Computed values

- bare (110) face of tungsten, reaction Hf(OtBu)4 → Hf(OtBu)3* + OtBu* (Hf(OtBu)4 = tetrakis(tert-butoxo)hafnium) at a full inhibitor layer of butanal (bound by butanal → C4H7O* + ½ H2; 4.0 per nm²), 1.48 nm² supercell, gas pressure 10 Pa: transition-state theory on optB88-vdW//r²SCAN+rVV10 (remark: not checked against measurements; from a constrained structure, not a true saddle; with estimated vibrations) log10 of the rate constant from the adsorbed state in s⁻¹ at 250 °C -40.6
- amorphous InGaZnO<sub>4</sub> with 6.9×10¹⁴ OH/cm², reaction O-[C3H9Si]* + MoO2Cl2 → O-MoO2Cl* + [C3H9Si]Cl at a full inhibitor layer of (dimethylamino)trimethylsilane (bound by SiMe3(NMe2) + H* → SiC3H9* + C2H7N; 3.4 per nm²), less one molecule per cell,, in-plane cell area 1.16 nm²: optB88-vdW//r²SCAN+rVV10 (remark: not checked against measurements; an unconfirmed saddle; one patch of a glass that a learned potential made; other bonds change too; the slab has a lower form) ΔE<sub>TS</sub> (vs. separated reactants) 0.49 eV, ΔE‡ (from the adsorbed state) 1.86 eV
- amorphous HfO2 between TiN(001) electrodes, Hf atom (bonded to 5 O at 2.05 to 2.48 Å and 1 N at 2.33 Å; 1.8 Å from the defect's centre; 2.4 Å into the amorphous HfO2 from the electrode's outer plane) at an O vacancy (2.0 Å into the amorphous HfO2 from the electrode's outer plane) in a stack: r²SCAN (remark: one small model of the interface; the stack has a lower, rebuilt form) net atomic charge of Hf from Bader analysis of the ground state 2.38 e, increase in electron population on the core-hole atom from states within about 1 eV of the Fermi energy 0.16
- amorphous In-Ga-Zn-O (In:Ga:Zn = 2:1:2), O atom (bonded to 1 Ga and 2 Zn at 1.78 to 1.96 Å), pristine, quenched model 2: HSE06 on r²SCAN geometries (remark: such values missed their lab check; a learned potential made the glass) oxygen-17 quadrupolar coupling C_Q 5.49 MHz
- Si(111):F (1 F per top Si), etch step (*Si)SiF3 + H2O(g) → *SiH + SiF3(OH)(g) (H2O breaking the last Si-Si back bond; once the site has reacted with 2 F2), A<sub>cell</sub> = 1.15 nm²: r²SCAN+rVV10 (remark: an adsorbed atom starts beneath the surface; its k-points omit Γ, so the gap may be too wide; may include the relief of strain in an etched pit; other bonds change too) highest occupied energy level of the slab relative to vacuum after the reaction step and removal of any gaseous product -6.88 eV, vacuum-referenced energy of the slab's lowest unoccupied state after reaction and desorption of any volatile product -5.41 eV
- 3C-SiC in F-43m, Ga on C's site, charge +2, 3 unpaired electrons, no free-carrier scattering, 1e20 defects/cm³: r²SCAN + T-matrix and Boltzmann transport (remark: this method missed its lab check on dopants that give free carriers; the defect's scattering is probably a little low; leaves out scattering by the defect's spin or reorientation; may not be converged in the phonon mesh) phonon thermal conductivity at 300 K with defect-induced force-constant changes but no mass difference 273 W/m-K
- Rh(111) with a quarter monolayer of Cl: GGA-PBEsol (remark: the added element's arrangement is assumed) work function Φ 4.95 eV
- TiN(111), with a full layer of F in the places of the next N, butanethiol adsorbed, 0.93 nm² cell: r²SCAN+rVV10 adsorption-induced change in cell dipole moment, positive with the positive end outward -0.10 e Å, change in work function upon adsorption 0.20 eV, zero-point vibrational energy correction to E<sub>ads</sub> 0.02 eV, harmonic ΔS of adsorption at 250 °C and 1 bar -164 J/(mol K)
- CH3N(CH3)CH2C(CH3)O adsorbed on Ni(111): r²SCAN+rVV10//rev-vdW-DF2 (remark: the same calculation in rev-vdW-DF2 missed its lab check) binding energy to the surface (negative if bound) -2.11 eV, formation energy referenced to gas-phase CH<sub>4</sub>, H<sub>2</sub>O, NH<sub>3</sub> and H<sub>2</sub> 4.00 eV
- Pt(111) with a terrace F density of 3.7 per nm², etch step *PtF + *F → PtF2(g) (the Pt is an adatom, and takes F from the terrace), 1.07 nm² slab cell: r²SCAN+rVV10 (remark: its electronic state is in doubt; the open-shell product is less sure) ΔE<sub>ZPE</sub> for the reaction to the separated products -0.01 eV
- a-InGaO (In:Ga = 2:1), In atom (bonded to 6 O; 2.52 Å from the defect) at an O vacancy holding two H (charge +2; as one H on metal and a hydroxyl; the missing O was bonded to 3 In and 1 Ga; nearest metals In at 2.1 Å, Ga at 2.1 Å, In at 2.4 Å, In at 2.6 Å and In at 3.3 Å): LAK on r²SCAN geometries (remark: such values missed their lab check, which had only other elements; a learned potential made the glass) C_Q(¹¹⁵In) 107 MHz
- Y-substituted polar orthorhombic HfO<sub>2</sub> with Y on 12.5% of cation sites and 3.12% of the O sites vacant to compensate it, (001) film, in-plane biaxial strain 0%, a single quasi-random Hf<sub>28</sub>Y<sub>4</sub>O<sub>62</sub> configuration: r²SCAN+rVV10 effective coordination number of Y 6.8, mean bond length of yttrium atoms 2.285 Å, effective coordination number of Hf 6.5, mean bond length of hafnium atoms 2.124 Å, effective coordination number of O 3.4, mean bond length of oxygen atoms 2.137 Å
- gas-phase reaction CH3NC(CH3)NCO → CH3C(N)NCO + CH3: optB88-vdW//PBE0-D3(BJ) (remark: not checked against measurements) enthalpy of reaction at 298 K 326.3 kJ mol⁻¹
- single Mg-for-Mo substitution 5.0 Å under the terminating Si plane of tetragonal MoSi<sub>2</sub>(112): rev-vdW-DF2 (remark: this method missed its lab check on pure metals) formation energy of substitutional Mg on the Mo site (referenced to the elemental solids) 2.83 eV
- dissociative electron ionisation of isolated Cu(PF<sub>3</sub>) (products: Cu⁺, PF<sub>3</sub>, 2 e⁻): ωB97M-V//ωB97X-D3(BJ) (remark: not checked against measurements) thermochemical threshold E<sub>th</sub>(0 K) 7.95 eV
- amorphous Si3N4 with 4.3 NH2 and 4.3 NH per nm², full inhibitor layer of octylphosphonic acid (bound by OctPO3H2 + NH2* → PC8H18O3* + NH3), 1.16 nm² cell, 4.3 molecules per nm²: ωB97M-V//r²SCAN+rVV10 (remark: r2SCAN+rVV10 missed its lab check on layers' densities and losses; one patch of a glass that a learned potential made; the slab has a lower form) average ΔE of reaction per molecule -1.81 eV, re-adsorption reaction energy of the least strongly bound molecule -1.85 eV
- SiOCH, modeled as methylated amorphous SiO<sub>2</sub> with 2.8 Si-CH<sub>3</sub> and 1.4 OH per nm², reaction O-H* + Ru(chd)(CO)3 → O-Ru(CO)3(chd·H)* (Ru(chd)(CO)3 = tricarbonyl(1,3-cyclohexadiene)ruthenium) at a full inhibitor layer of butylphosphonic acid (bound by BuPO3H2 + OH* → PC4H10O3* + H2O; 0.7 per nm²), in-plane cell area 1.45 nm²: ωB97M-V//r²SCAN+rVV10 (remark: not checked against measurements; a higher saddle may lie on the way; an unconfirmed saddle; one patch of a glass that a learned potential made; the slab may have a lower form) ΔE<sub>TS</sub> (vs. separated reactants) 2.60 eV, ΔE‡ (from the adsorbed state) 3.35 eV, ΔE<sub>TS</sub>, inhibited minus uninhibited surface, each at its best site 2.04 eV
- the reaction IrCl(CO)* → IrCl* + CO* on Ir(111): RPBE//rev-vdW-DF2 (remark: this method puts whole depositions too far uphill) reaction energy with each species adsorbed separately -0.58 eV
- V_O near the orthorhombic Hf<sub>0.5</sub>Zr<sub>0.5</sub>O<sub>2</sub>(100)/amorphous SiO<sub>2</sub> interface, 5.0 Å into the amorphous SiO2 from interface 1, total charge 0, reaction: Si-Si + H2O → Si-OH + H-Si: HISS + transition-state theory with a kT/h prefactor (remark: one path at one site in one model; may include a change elsewhere in the stack; the products have a lower arrangement; not checked against measurements) log10 k<sub>r</sub> (s⁻¹, ZPE-corrected, T = 125 °C) -20.9, log10 k<sub>r</sub> (s⁻¹, ZPE-corrected, T = 400 °C) -6.9
- gas-phase dissociation Ni(CO)2(thf) → Ni(CO)2 + THF, thf: tetrahydrofuran: ωB97M-V//ωB97X-D3(BJ) (remark: not checked against measurements) bond dissociation energy D_0 0.72 eV
- La3Al11 in Immm, r2SCAN structure, axes a < b < c: PBEsol + Boltzmann transport with a constant relaxation time (remark: the same calculation in r2SCAN missed its lab check on Hall coefficients for a constant mean free path; the mean Hall coefficient's sign depends on the scattering that is assumed) ordinary Hall coefficient R<sub>0</sub> at 295 K in a weak field parallel to a (negative for electron-like carriers) -3.77 ×10⁻¹⁰ m³/C, normal Hall coefficient at 295 K (low field along b, negative for n-type conduction) 0.095 ×10⁻¹⁰ m³/C, 295 K low-field ordinary Hall coefficient (B along c, electrons negative, holes positive) 0.658 ×10⁻¹⁰ m³/C, ordinary Hall coefficient R<sub>0</sub> in the weak-field limit at 295 K, averaged over directions (negative for electron-like carriers) -1.00 ×10⁻¹⁰ m³/C
- amorphous In-Ga-Zn-O (In:Ga:Zn = 3:1:2), Ga atom (bonded to 4 O at 1.82 to 1.88 Å) (the lower in coupling of 2 such), pristine, quenched model 2: LAK on r²SCAN geometries (remark: such values missed their lab check; a learned potential made the glass) ⁷¹Ga NMR quadrupolar coupling parameter C_Q 11.2 MHz
- monoclinic ZrO<sub>2</sub>, N<sub>i</sub> center, charge +2, spin 1/2, about C1 symmetry, nucleus: Zr with 7 O at 2.02 to 2.26 Å and 1 N at 2.61 Å, 2.61 Å from the atom with the most spin: DD-PBE0 on HSE06 geometries C<sub>Q</sub>(⁹¹Zr) 40.1 MHz, spin-up minus spin-down electron count in the atom's Voronoi cell 0.001 electrons
- single gas-phase pair of neutral He and Bi atoms, most stable electronic state found, E = 0 for the dissociated atoms: scalar-relativistic Hartree-Fock (remark: not checked against measurements) pair interaction energy at an interatomic distance of 0.35 Å 781.2 eV, pair interaction energy at an interatomic distance of 0.4 Å 555.6 eV, pair interaction energy at an interatomic distance of 0.45 Å 404.7 eV, pair interaction energy at an interatomic distance of 0.5 Å 301.6 eV